Simulation summary

At the r²SCAN level, an O atom (bonded to 3 In and 1 Ga; 2.85 Å from the defect) at interstitial H (charge -1; as H on metal; nearest metals Ga at 1.7 Å, In at 2.0 Å, Ga at 3.3 Å, In at 3.3 Å and In at 3.4 Å) in amorphous In-Ga oxide (In:Ga = 1:1) (remark: such values missed their lab check; a learned potential made the glass; usually not the lowest form at this charge) shows an oxygen-17 quadrupolar coupling C_Q of 2.38 MHz and a quadrupolar asymmetry parameter ηQ of 0.80.
According to LAK on r2SCAN geometries, an In atom (bonded to 4 O at 2.05 to 2.10 Å) in amorphous InGaZnO4 of low density (4.75 g/cm³) (defect-free, quenched sample 8) (remark: such values missed their lab check, which had only other elements; a learned potential made the glass; the sign means little, as η is near 1) has a ¹¹⁵In quadrupolar coupling constant C_Q of 129 MHz.